crystal; space group; case; theory; remark; result
alpha-gallia; R-3c, rhombohedral; electrons as charge carriers; PBEsol on HSE06 bands; -; "drift mobility along the a axis at 300 K 440 cm2/V·s; 300 K charge-carrier drift mobility parallel to the c-axis 380 cm2/V·s"
zinc-blende BP; F-43m; electrons; PBEsol on HSE06 bands; The power factor isn't converged with the carriers' mesh of wavevectors; "μ_drift (300 K) 2000 cm2/V·s; density-of-states-weighted mobility at 300 K 3000 cm2/V·s; diffusion coefficient D at 300 K 52 cm²/s; momentum scattering time (300 K) 360 fs; acoustic phonon contribution to resistivity (to the nearest 5%) 85; transport effective mass at 300 K 0.32 m₀"
orthorhombic YF3; Pnma; electrons; PBEsol on HSE06 bands; "Along at least one direction, the mobility isn't converged; At their thermal speed the carriers would travel less than 0.5 nm between collisions, so transport in bands, which the calculation assumes, doesn't hold"; "μ_drift (300 K) 1.4 cm2/V·s; density-of-states-weighted mobility at 300 K 27 cm2/V·s; diffusion coefficient D at 300 K 0.036 cm²/s; momentum scattering time (300 K) 2.4 fs; transport effective mass at 300 K 3.0 m₀; total density-of-states effective mass at 300 K 7.2 m₀"
beta-GaSe; P63/mmc; holes; PBEsol on HSE06 bands + SOC; -; "drift mobility along the a axis at 300 K 44 cm2/V·s; 300 K charge-carrier drift mobility parallel to the c-axis 240 cm2/V·s"